Calculated properties

We ran DFT (r2SCAN) on cubic O6 Os1 Ra2 Sr1 in Fm-3m and found that its density is 8.48 g/cm³, its energy above competing phases is -68 meV/atom, its cohesive energy is 5.39 eV/atom and its states at Fermi level is 0.55 per eV per atom.
When tetragonal Cu1 Fe4 Ti5 in P4/mmm is calculated with DFT (r2SCAN), the density is 6.56 g/cm³, the energy above competing phases is 24 meV/atom, the cohesive energy is 4.78 eV/atom and the states at Fermi level is 0.58 per eV per atom.
When Pt9Ag17Tl in R3m (no spin) is calculated with DFT (r2SCAN), the density is 14.10 g/cm³, the cohesive energy is 3.82 eV/atom and the states at Fermi level is 0.353 per eV per atom.
When monoclinic La1 Mo1 O4 in C2/c is calculated with r²SCAN+U, the density is 6.01 g/cm³ and the energy above competing phases is 10 meV/atom.
We ran r²SCAN+rVV10 on monoclinic Sc1 Si1 Te3 in P21/m and found that its density is 5.24 g/cm³, its energy above competing phases is 184 meV/atom, its cohesive energy is 3.93 eV/atom and its states at Fermi level is 0.32 per eV per atom.
When MgCrO4 in Cmcm is calculated with DFT (r2SCAN), the density is 3.23 g/cm³, the energy above competing phases is -81 meV/atom and the cohesive energy is 5.02 eV/atom.
When tetragonal Bi2 Br1 O4 Tb1 in P4/mmm is calculated with DFT (r2SCAN), the density is 8.55 g/cm³ and the energy above competing phases is -80 meV/atom.
When AcTiO3 in Pm-3m is calculated with r²SCAN+rVV10, the density is 8.49 g/cm³, the energy above competing phases is -28 meV/atom, the cohesive energy is 7.04 eV/atom and the states at Fermi level is 0.35 per eV per atom.